- YAG (YAG) (space group #230), Cl_i center: DD-RSH-CAM distance from the Cl atom to its nearest neighbour, O (charge +3) 1.61 Å, distance from the Cl atom to its nearest neighbour, O (charge +1) 1.63 Å
- inverse spinel zinc orthostannate (space group #91), Cl_i center: DD-RSH-CAM distance from the Cl atom to its nearest neighbour, O (charge +3) 1.54 Å, distance from the Cl atom to its nearest neighbour, O (charge +1) 1.64 Å, distance from the Cl atom to its nearest neighbour, Zn (charge -1) 2.24 Å
- MgAl2O4 spinel (space group Fd-3m), interstitial Cl: DD-RSH-CAM distance from the Cl atom to its nearest neighbour, O (charge +3) 1.51 Å, distance from the Cl atom to its nearest neighbour, O (charge +1) 1.58 Å
- zincite (zinc oxide), Cl_i center: DFT-r2SCAN distance from the Cl atom to its nearest neighbour, O (charge +1) 1.69 Å, distance from the Cl atom to its nearest neighbour, O (charge 0) 2.20 Å, distance from the Cl atom to its nearest neighbour, Zn (charge -1) 2.17 Å